Task: estimate the optB88-vdW//rev-vdW-DF2 result for the reaction Rh(EtCp)(chd)* → Rh(cyclo[CH2CHCHCHCHCH])(EtCp)* + H* on Rh(211) precovered with 11.2 H per nm² (1.78 nm² cell, chd: 1,3-cyclohexadiene) (remark: the same calculation in rev-vdW-DF2 missed its lab check on clean surfaces' barriers; the barrier may be far too high, as the path may not begin at the reactant's lowest pose; only an estimate, as no saddle converged; further bonds break past the saddle).
Answer: Ea from the adsorbed reactant 0.99 eV and transition-state energy relative to the gas-phase reactant -1.71 eV

Q: What does r2SCAN+rVV10//rev-vdW-DF2 give for the reaction Ir(CH2CHCH)(CO)3* → Ir(CO)3* + CH2CHCH* on Ir(100) (remark: the same calculation in rev-vdW-DF2 missed its lab check)?
A: The Ea from the adsorbed reactant is 0.13 eV.